{"compound": "AlIrRuZr", "space_group": "No. 216", "method": "r2SCAN meta-GGA", "ΔHf [eV/atom]": -0.99}
{"compound": "(100) As₂BaLi₂ surface", "space_group": "No. 139", "system": "thickness t = 6.7 Å", "method": "r2SCAN meta-GGA", "electron affinity (EA) [eV]": 2.41}
{"compound": "Mg₂S₅Se", "space_group": "No. 15", "method": "r2SCAN meta-GGA", "density of states within about 0.4 eV of the Fermi energy [states/eV per atom]": 0.355}
{"compound": "tetragonal IrV", "system": "Ta replacing vanadium, 1 in every 16 substituted", "method": "TM", "density of states within about 0.4 eV of the Fermi energy [states/eV per atom]": 1.018}